{"formula": "La3IrSe2", "sg": "Fddd", "xc": "r2SCAN+rVV10", "average atomic basin volume of lanthanum from Bader analysis [Å3]": 22.6, "average atomic basin volume of iridium from Bader analysis [Å3]": 33.9, "average atomic basin volume of selenium from Bader analysis [Å3]": 33.5}
{"formula": "CsCoF6 (cesium cobalt fluoride)", "sg": "C2/m", "xc": "r2SCAN+U", "conduction-band density-of-states effective mass [m_e]": 26, "N_C (300 K) [cm⁻³]": 3.3e+21, "energy of the next same-spin conduction band above the lowest conduction band [eV]": 0.06, "effective mass (holes) [m_e]": 41, "density-of-states mass m_d* for holes [m_e]": 21, "valence-band effective DOS at 300 K [cm⁻³]": 2.5e+21}
{"formula": "intermetallic Ta4WCr", "sg": "P4/mmm", "xc": "r2SCAN", "V/N [Å^3/atom]": 16.6}
{"formula": "C16H12O2S2", "sg": "P2_1/c", "xc": "r2SCAN+rVV10", "energy spacing of the two uppermost valence bands [eV]": 0.00}
{"formula": "BaCuScTe3", "sg": "Cmcm", "xc": "HSE06", "calculated VBM–CBM gap [eV]": 0.85}
{"formula": "ScZr4N4", "sg": "I4/m", "xc": "r2SCAN", "energy width ΔE of the hyperbolic window [eV]": 0.00, "average imaginary part of the interband relative permittivity (800–2500 nm)": 37}
{"formula": "CaGaNbO5 (calcium gallium niobium oxide)", "sg": "C2/c", "xc": "r2SCAN", "nearest-neighbour Ga–O distance [angstrom]": 1.83, "nearest-neighbour Nb–O distance [angstrom]": 1.96, "nearest-neighbour Ca–O distance [angstrom]": 2.34}
{"formula": "LiY4BiS8", "sg": "R3m", "xc": "r2SCAN shifted to the HSE06 gap+SOC", "calculated absorption onset relative to the band gap [eV]": 0.04, "E_onset (direct absorption, α = 10/μm) [eV]": 3.18, "direct optical absorption coefficient α at λ = 589 nm [per μm]": 0.00, "theoretical maximum power conversion efficiency of a 0.5 μm thick solar cell from direct absorption [%]": 7.8}
{"formula": "Ti2NbGe6 (titanium niobium germanide)", "sg": "C222", "xc": "r2SCAN", "smallest germanium–germanium separation d_min [angstrom]": 2.65, "nearest-neighbour Ti–Ge distance [angstrom]": 2.67, "nearest-neighbour Nb–Ge distance [angstrom]": 2.70}
{"formula": "intermetallic Fe6Ni5Ir", "sg": "Cmmm", "xc": "r2SCAN", "electronic density of states at the Fermi level N(E_F) [per eV per atom]": 0.71}
{"formula": "CuHgMn2O6 (copper mercury manganese oxide)", "sg": "C2/m", "xc": "r2SCAN+U", "Cu 3d PDOS per atom integrated over occupied states": 9.2, "copper 3d band centre (filled states only, valence band top at zero) [eV]": -3.40, "Hg 5d PDOS per atom integrated over occupied states": 9.7, "mercury 5d band centre (filled states only, valence band top at zero) [eV]": -6.71, "Mn 3d PDOS per atom integrated over occupied states": 4.8, "manganese 3d band centre (filled states only, valence band top at zero) [eV]": -4.52}
{"formula": "wurtzite CdSe", "sg": "P63mc", "xc": "r2SCAN+rVV10", "m_h* (ab plane) [m_e]": 1.0, "c-axis hole effective mass [m_e]": 1.3, "expt.": "hole mass = 0.45 m_e (wurtzite, in the basal plane, A valence band), hole mass = 1.1 m_e (along c)"}
{"formula": "intermetallic DyGa", "sg": "Cmcm", "xc": "r2SCAN", "elastic constant C44 [GPa]": 44.9, "elastic constant C55 [GPa]": 75.5, "elastic constant C66 [GPa]": 43.9}
{"formula": "PaNBr", "sg": "R-3m", "xc": "r2SCAN+rVV10 shifted to the HSE06 gap", "calculated absorption onset relative to the band gap [eV]": 0.09, "E_onset (direct absorption, α = 10/μm) [eV]": 0.91, "direct optical absorption coefficient α at λ = 589 nm [per μm]": 18, "theoretical maximum power conversion efficiency of a 0.5 μm thick solar cell from direct absorption [%]": 24.2}
{"formula": "Mg3ZnO4", "sg": "Pmmm", "xc": "r2SCAN", "G [GPa]": 116, "elastic modulus (E) [GPa]": 284, "lateral contraction ratio ν": 0.23, "theoretical density [g cm⁻³]": 4.47, "bulk modulus under hydrostatic loading [GPa]": 173, "A^U": 0.26}
{"formula": "K2NpSnBr8 (potassium neptunium tin bromide)", "sg": "P2/m", "xc": "r2SCAN+U", "K 3p PDOS per atom integrated over occupied states": 6.0, "potassium 3p band centre (filled states only, valence band top at zero) [eV]": -12.83, "Np 6d PDOS per atom integrated over occupied states": 2.2, "Np 5f PDOS per atom integrated over occupied states": 3.8, "neptunium 5f band centre (filled states only, valence band top at zero) [eV]": -2.19, "Sn 5s PDOS per atom integrated over occupied states": 1.9}
{"formula": "AgIn2Te3 (silver indium telluride)", "sg": "Imm2", "xc": "r2SCAN+rVV10", "nearest-neighbour Ag–Te distance [angstrom]": 2.80, "nearest-neighbour In–Te distance [angstrom]": 2.84}
{"formula": "intermetallic In14SnBi", "sg": "P4/mmm", "xc": "r2SCAN", "DOS at E_F with SOC [per eV per atom]": 0.44}
{"formula": "TiTa2Nb2B6 (titanium tantalum niobium boride)", "sg": "Cmmm", "xc": "r2SCAN", "electronic density of states at the Fermi level N(E_F) [per eV per atom]": 0.20}
{"formula": "LiCdWF8 (lithium cadmium tungsten fluoride)", "sg": "I-4", "xc": "r2SCAN+U", "Curie-Weiss temperature θ_CW [K]": -1.4}
{"formula": "C16H12CoN8", "sg": "P-1", "xc": "r2SCAN+rVV10", "valence-band effective DOS at 300 K [cm⁻³]": 3.4e+20, "energy offset ΔE to the next same-spin valence band [eV]": 0.09}
{"formula": "intermetallic Sr7Ca", "sg": "P-6m2", "xc": "r2SCAN", "μ_Ca [Bohr magnetons]": -0.06}
{"formula": "Sr2MgIn2", "sg": "C2/m", "xc": "r2SCAN", "Sr 4d projected DOS at the Fermi level (states/eV per Sr atom)": 0.70, "In 5s projected DOS at the Fermi level (states/eV per In atom)": 0.031, "In 5p projected DOS at the Fermi level (states/eV per In atom)": 1.17}
{"formula": "CdP2O6", "sg": "C2/c", "xc": "r2SCAN", "c-axis hole effective mass [m_e]": 2.2, "hole effective mass along b [m_e]": 2.5, "m_h* normal to the bc plane [m_e]": 16}
{"formula": "C17H11Cl2N3Zn", "sg": "P-1", "xc": "r2SCAN+rVV10", "avg. Bader charge (Zn) [e]": 1.19, "avg. Bader charge (C) [e]": 0.18, "avg. Bader charge (N) [e]": -1.32, "avg. Bader charge (H) [e]": 0.10, "avg. Bader charge (Cl) [e]": -0.68}
{"formula": "GaNbO4", "sg": "C2/m", "xc": "r2SCAN", "electron effective mass [m_e]": 1.80}
{"formula": "Rb2Cu2ZrSe4 (rubidium copper zirconium selenide)", "sg": "C2/m", "xc": "HSE06", "calculated lowest direct bandgap [eV]": 0.45, "calculated band gap in the presence of spin-orbit coupling [eV]": 0.43, "calculated minimum direct band gap with spin-orbit coupling [eV]": 0.43}
{"formula": "intermetallic LiBa4Tl3", "sg": "R-3m", "xc": "r2SCAN", "calculated band gap in the presence of spin-orbit coupling [eV]": 0.00}
{"formula": "La6O8Se", "sg": "R-3", "xc": "r2SCAN", "elastic constant C15 [GPa]": 12.6}
{"formula": "AcPdI (actinium palladium iodide)", "sg": "R-3m", "xc": "r2SCAN+rVV10", "electron effective mass in the ab plane [m_e]": 1.3, "c-axis electron effective mass [m_e]": 0.71}
{"formula": "Rb2UPu2Se6", "sg": "C2/m", "xc": "r2SCAN+rVV10", "hole effective mass along the a axis [m_e]": 0.90, "hole effective mass along b [m_e]": 2.5}
{"formula": "YCuMg30O32 (yttrium copper magnesium oxide)", "sg": "P4/mmm", "xc": "r2SCAN", "formation energy [eV per atom]": -2.90}